According to optPBE-vdW, YScCuS2Te2O14 (P1, no. 1) (remark: doubtful: it includes the strain energy of another functional's geometry) has a mixing energy relative to Y2CuS2Te2O14 and Sc2CuS2Te2O14 in the P-1 structure of 18.20 meV/atom.